Within r2SCAN+SOC, Nb2Mo2AlC3 (space group P63/mmc) is found to have a DOS within ~0.4 eV of EF of 0.447 states/eV per atom.
Within r2SCAN-L, orthorhombic PdAu4Al (space group Amm2, orthorhombic) is found to have a DOS within ~0.4 eV of EF of 0.332 states/eV per atom.
Within DFT-HSE06, a neutral Ca self-interstitial in tetragonal CaIn2Bi (space group P4/mmm, tetragonal) (32-site supercell) is found to have a DOS within ~0.4 eV of EF of 0.359 states/eV per atom.
Within rVV10, Sc replacing Zr (site 1 of 3) in monoclinic Zr5P2Se4 (space group C2/m, monoclinic) (1 out of 15) is found to have a DOS within ~0.4 eV of EF of 0.428 states/eV per atom.
Within DFT-HSE06, a neutral vacant Ag site in tetragonal AuAg2In (space group I4/mmm, tetragonal) (36-site supercell) is found to have a DOS within ~0.4 eV of EF of 0.264 states/eV per atom.
Within DFT-r2SCAN, the neutral H interstitial in monoclinic Hf6ZrN7 (space group C2/m, monoclinic) (42-site supercell) is found to have a DOS within ~0.4 eV of EF of 0.290 states/eV per atom.
Within DFT (LDA), a neutral vacant S site (next to 2 Mo and 1 Ti) in orthorhombic TiMo3S6Se2 (space group Pmm2, orthorhombic) (24-site supercell) is found to have a DOS within ~0.4 eV of EF of 0.246 states/eV per atom.
Pd replacing Ir in cubic MgIrCuAl (space group F-43m, cubic) (1 out of 8) was studied in r2SCAN-L (remark: doubtful), where its DOS within ~0.4 eV of EF equals 0.372 states/eV per atom.
Within r2SCAN+rVV10, Zr substituting for W in WGe2 (space group I4/mmm) (1 in 9) is found to have a DOS within ~0.4 eV of EF of 0.263 states/eV per atom.
Within DFT-PBEsol, a neutral vacant Al site (site 1 of 4) in triclinic Ti3Al7 (space group P-1, triclinic) (30-site supercell) is found to have a DOS within ~0.4 eV of EF of 0.489 states/eV per atom.
Hf substituting for Y in Y2Sc6O (space group Fm-3m) (1 in 8) was studied in DFT-r2SCAN, where its DOS within ~0.4 eV of EF equals 1.423 states/eV per atom.
Within DFT-HSE06, a neutral C self-interstitial in hexagonal ordered Hf0.5Ti1.5C (space group P6_3/mmc, hexagonal) (48-site supercell) (remark: doubtful: the cells may differ in a second way, such as a distortion that only some of them made, so their differences needn't come from the stated change) is found to have a DOS within ~0.4 eV of EF of 0.372 states/eV per atom.
Within DFT-r2SCAN, a neutral vacant In site in tetragonal Pd2ZnIn (space group P4/mmm, tetragonal) (32-site supercell) is found to have a DOS within ~0.4 eV of EF of 0.379 states/eV per atom.
Within HSEsol, B2 PdCu is found to have a DOS within ~0.4 eV of EF of 0.473 states/eV per atom.
Within HISS, S substituting for C in tetragonal YC2 (space group I4/mmm) (10% S) is found to have a DOS within ~0.4 eV of EF of 0.167 states/eV per atom.
Within DFT-HSE06, Cd replacing In in orthorhombic Mg5Zn2In (space group Fmmm, orthorhombic) (1 out of 4) is found to have a DOS within ~0.4 eV of EF of 0.320 states/eV per atom.